DFT results

| Compound | System | Method | Remark | Result |
|---|---|---|---|---|
| gas-phase dissociative electron attachment e⁻ + Ni(CO)3(CNMe) → Ni(CO)3⁻ + CNMe | CNMe: methyl isocyanide | PBE0-D3(BJ)//ωB97X-D3(BJ) | not checked against measurements; the double hybrid and the other functionals disagree | thermodynamic threshold (T = 0 K) 0.06 eV |
| bare Cu(100) | ordered monolayer of the thiol C11H24OS (R-SH → RS* + ½ H2, R = 11-hydroxyundecyl), 4.51 molecules per nm², 2 per cell | rev-vdW-DF2 | this kind of calculation missed its lab check; without the metal adatoms that real thiolates bind; such tilts were far too large | average chain tilt angle with respect to the surface normal 35.5 degrees |
| an extra Li atom in fluorosilicate glass (SiOF) with 7% F | charge +1, Fermi level at mid-gap, mean over cells' lowest sites | PBEsol on r2SCAN geometries | not checked against measurements; the glass is a bond-switching model | solution energy relative to bulk Li -1.81 eV; formation energy with μ_Li set to the energy of an isolated Li atom -3.49 eV |
| the reaction SiH2OC(CH3)(CHC(CH3)(O))* → acac* + SiH2* on Mo(110) | acac: acetylacetonate | r2SCAN+rVV10//rev-vdW-DF2 | the same calculation in rev-vdW-DF2 missed its lab check | forward barrier Ea,fwd, referenced to the adsorbed reactant 0.07 eV |
| 4H-SiC (P63mc) doped with boron to 1.0×10²¹ cm⁻³ (2.08% of the carbon sites) | periodic array of neutral dopants, site beside 4 Si (quasi-cubic), at the undoped r2SCAN lattice, site symmetry 3m, no spin-orbit coupling | r2SCAN | not checked against measurements; another form is close in energy, and other methods may prefer it | spectral weight of the unfolded band at the Fermi surface 61 %; B character of the band at the Fermi surface 14 %; Fermi-surface band character from the original atom on the dopant site, before substitution 1.5 % |
| InGaZnO₄ with an amorphous structure | O vacancy (charge +1; the missing O was bonded to 1 Ga and 2 Zn; nearest metals Zn at 1.8 Å, Zn at 2.6 Å, Ga at 3.5 Å, Zn at 3.6 Å and Zn at 3.6 Å) | HSE06 on r2SCAN geometries | not checked against measurements; a learned potential made the glass; it may ionize in a larger cell; this form is never the stable one in HSE06 | rms EPR linewidth ΔB_rms (whole pattern, In, Ga and H hyperfine structure) 7.0 mT; rms width of the whole ESR spectrum from In, Ga and H hyperfine coupling with the dominant nucleus omitted 5.8 mT; normalized participation ratio of the spin density (~170-atom cell) 0.027 |
| second transition state in the aqueous cleavage of the Si-O bond of SiF2-O in the ring SiF2O(SiH2O)4 (a cluster model of SiO2) by OH⁻ | 3 further explicit waters, etchant at 1 mol/L, associative path; at this point: Si-O breaks | B3LYP-D4/C-PCM | - | Si–O_LG distance (LG: leaving group) 2.747 Å; imaginary frequency magnitude 73 cm-1 |
| gas-phase reaction Ti(C5Me5)(OiPr)3 → Ti(C5Me5)(OiPr)2 + OiPr | - | ωB97M-V//PBE0-D3(BJ) | not checked against measurements | bond dissociation enthalpy (BDE) at 298 K 360.3 kJ mol⁻¹; G(products) − G(reactants) at 298 K and 1 bar 298 kJ mol⁻¹; G(products) − G(reactants) at 500 K and 1 bar 253 kJ mol⁻¹; G(products) − G(reactants) at 700 K and 1 bar 208 kJ mol⁻¹ |
| gas-phase dissociative ionization e⁻ + SiPh(OMe) → Si(OMe)⁺ + Ph + 2 e⁻ | - | r2SCAN-D4//ωB97X-D3(BJ) | not checked against measurements | thermodynamic threshold (T = 0 K) 9.80 eV |
| rhombohedral InGaZnO₄ (R3m) with Si substituting for 25% of the Ga (3.1×10²¹ dopants per cm³) | crystal with Ga and Zn in separate layers, periodic array of neutral dopants, at the undoped r2SCAN lattice, no spin-orbit coupling | TASK on r2SCAN geometries | not checked against measurements | number of free electrons per dopant atom 1 |
| amorphous oxide with a metal composition of In:Ga:Zn = 1:3:6 | O atom (bonded to 1 Ga and 3 Zn; 3.35 Å from the defect) at an O vacancy (charge +2; the missing O was bonded to 1 Ga and 3 Zn; nearest metals Zn at 1.9 Å, Zn at 2.4 Å, Ga at 2.8 Å, Zn at 3.0 Å and Zn at 3.1 Å) | HSE06 on r2SCAN geometries | such values missed their lab check; a learned potential made the glass | ¹⁷O quadrupole coupling constant (C_Q) 4.04 MHz |
| gas-phase DEA reaction e⁻ + SbBr → Sb + Br⁻ | - | CCSD(T)//ωB97X-D3(BJ) | not checked against measurements | thermodynamic threshold (T = 0 K) -0.79 eV |
| amorphous oxide with a metal composition of In:Ga:Zn = 2:3:1 | O atom (bonded to 3 In and 1 Ga at 1.90 to 2.62 Å), defect-free, quenched sample 2 | LAK on r2SCAN geometries | such values missed their lab check; a learned potential made the glass | ¹⁷O quadrupole coupling constant (C_Q) 4.02 MHz |
| MoON* → MoN* + O* on the Mo/N-terminated β-Mo₂N(001) surface | - | harmonic transition-state theory on RPBE//rev-vdW-DF2 | - | base-10 logarithm of the forward reaction rate constant in s⁻¹ at 200 °C -0.7; base-10 logarithm of the forward reaction rate constant in s⁻¹ at 300 °C 1.7; base-10 logarithm of the forward reaction rate constant in s⁻¹ at 400 °C 3.4; common logarithm of the rate constant of the back reaction in s⁻¹ per site, at 300 °C and unit coverages 9.7 |
| Σ3 (111) symmetric tilt grain boundary about the [11̄0] axis in CsCl-type NiAl, with Co substituting for Al | 7.04 solute atoms per nm² | PBEsol + Landauer transport | the same calculation in r2SCAN missed its lab check on pure metals' clean boundaries; the functionals differ widely on the added resistance; what a magnetic solute adds depends strongly on the functional; may not be converged | spin-resolved specific resistance (spin up) 2.19 fΩ m²; spin-down RA product 4.07 fΩ m² |
| c-[CH₂CH₂CHCHCH₂CHCHCH]* + O* → c-[CCH₂CH₂CHCHCH₂CHCH]* + OH* on Rh(211) | - | optB88-vdW//rev-vdW-DF2 | not checked against measurements | ΔE of reaction with adsorbates at infinite separation -0.28 eV |